First-principles data

With r2SCAN ΔSCF, we obtain for a Zn atom (neighbours O at 1.93, 2.12 and 2.18 Å; H at 1.56 Å; nearest metal Ga at 3.01 Å; 1.56 Å from the defect) at interstitial H (charge -1; as H on metal; nearest metals Zn at 1.6 Å, Ga at 2.6 Å, Ga at 2.7 Å, Ga at 3.1 Å and Ga at 3.1 Å) in amorphous indium gallium zinc oxide with an atomic ratio of In:Ga:Zn = 2:3:1 (remark: not checked against measurements; a learned potential made the glass; usually not the lowest form at this charge; without the cell's charged background, about 0.2 eV higher per unit of positive charge) a core-electron binding energy shift ΔCEBE of Zn 2p from the Zn mean in the defect-free film of 0.19 eV. Calculations on a Zn atom (bonded to 4 O at 1.96 to 2.00 Å and 1 Ag at 2.59 Å; bonded to the added Ag; 2.7 Å into the amorphous In3GaZn2O8 from the interface) at interstitial Ag (charge +1; 0.5 Å into the amorphous In3GaZn2O8 from the interface) in a stack of all-amorphous HfO2-on-In3GaZn2O8 stack with PBEsol ΔSCF on HSE06 geometries (remark: atoms' shifts narrowly missed their lab check; one small model of the interface; includes a wider rearrangement of the stack; atoms move off their sites) yield a ΔEB(Zn 2p) referenced to the average line position inside the a-In3GaZn2O8 layer without the defect of 0.34 eV, an initial-state contribution to the Zn 2p core-level shift relative to the mean line position inside defect-free amorphous In3GaZn2O8 of 0.69 eV and a final-state shift ΔEFS(Zn 2p) vs. the mean line inside a-In3GaZn2O8 without the defect of -0.35 eV. With HSE06 ΔSCF, we obtain for a Zn atom (bonded to 4 O at 1.96 to 2.04 Å; 1.9 Å from the defect's centre; 1.2 Å into the amorphous HfO2 from the interface) at an O vacancy with added 2 F (charge +2; 0.9 Å into the amorphous HfO2 from the interface) in a stack of all-amorphous HfO2-on-InGaZnO4 stack (remark: atoms' shifts narrowly missed their lab check; one small model of the interface; includes a wider rearrangement of the stack; atoms move off their sites) a Zn 2p binding energy shift with respect to the same atom without the defect of 0.59 eV. With LAK ΔSCF on r2SCAN geometries, we obtain for a Zn atom (neighbours O at 1.90, 1.94 and 2.00 Å; H at 1.69 Å; nearest metal Zn at 2.88 Å; 1.69 Å from the defect) at an O vacancy holding one H (charge +1; as H on metal; the missing O was bonded to 3 In and 1 Zn; nearest metals Zn at 1.9 Å, In at 2.2 Å, In at 2.6 Å, In at 2.7 Å and Zn at 2.7 Å) in a-In-Zn-O (cation ratio In:Zn = 1:1) (remark: not checked against measurements; a learned potential made the glass; without the cell's charged background, about 0.2 eV higher per unit of positive charge) a core-electron binding energy shift ΔCEBE of Zn 2p from the Zn mean in the defect-free film of 0.27 eV. With HSE06 ΔSCF on r2SCAN geometries, we obtain for the metal atom (of those within 4 Å) whose 1s level changes most at interstitial H (charge +1) in amorphous In-Zn oxide (In:Zn = 1:3) (remark: not checked against measurements; a learned potential made the glass; without the cell's charged background, about 0.2 eV higher per unit of positive charge; some sites include a lasting rearrangement of the glass) a Zn 2p XPS binding-energy shift from the element's average in the defect-free film (mean over 15 Zn-occupied sites) of 0.20 eV, a Zn 2p CLS (min. of 15 Zn sites, site BE minus average Zn BE in the defect-free film) of -0.35 eV and a ΔBE(Zn 2p) relative to the Zn mean in the defect-free film (max of 15 Zn sites) of 1.02 eV. Calculations on Ga on Zn's site next to interstitial O in InGaZnO4 (P2/m) (Ga and Zn ordered in rows, charge -1, on the O site with 2 Ga at 1.89 to 1.90 Å and 2 Zn at 1.99 to 2.34 Å, atom: Zn with 6 O at 1.99 to 2.25 Å, 2.0 Å from the defect) with r2SCAN ΔSCF (remark: such values missed their lab check, which had only other elements) yield a change in zinc 2p binding energy from its perfect-crystal value of -0.74 eV, an initial-state Zn 2p binding-energy shift with respect to the pristine crystal of -0.87 eV and a ΔEB(Zn 2p) due to final-state effects (vs. the pristine host) of 0.13 eV. Calculations on a Zn atom (neighbours O at 1.91, 1.92 and 2.02 Å; H at 1.87 Å; nearest metal Ga at 2.96 Å; 1.87 Å from the defect) at interstitial H (charge -1; as H on metal; nearest metals Zn at 1.9 Å, In at 1.9 Å, Ga at 2.6 Å, In at 2.8 Å and Zn at 2.8 Å) in amorphous indium gallium zinc oxide with an atomic ratio of In:Ga:Zn = 1:3:2 with HSE06 ΔSCF on r2SCAN geometries (remark: not checked against measurements; a learned potential made the glass; usually not the lowest form at this charge; includes a lasting rearrangement of the glass; without the cell's charged background, about 0.2 eV higher per unit of positive charge) yield a core-electron binding energy shift ΔCEBE of Zn 2p from the Zn mean in the defect-free film of 0.06 eV. Calculations on a Zn atom (neighbours O at 1.95, 2.00 and 2.06 Å; H at 1.60 Å; nearest metal Zn at 2.71 Å; 1.6 Å from the defect) at an O vacancy holding one H (charge -1; as H on metal; the missing O was bonded to 1 In and 3 Zn; nearest metals In at 1.9 Å, Zn at 1.9 Å, Zn at 2.3 Å, Zn at 2.4 Å and Zn at 3.6 Å) in amorphous In-Zn oxide (In:Zn = 1:2) with LAK ΔSCF on r2SCAN geometries (remark: not checked against measurements; a learned potential made the glass; it may ionize in a larger cell; metals trap two of the electrons, and in HSE06 such forms are almost never as stable as charge +1; without the cell's charged background, about 0.2 eV higher per unit of positive charge) yield a core-electron binding energy shift ΔCEBE of Zn 2p from the Zn mean in the defect-free film of 0.21 eV.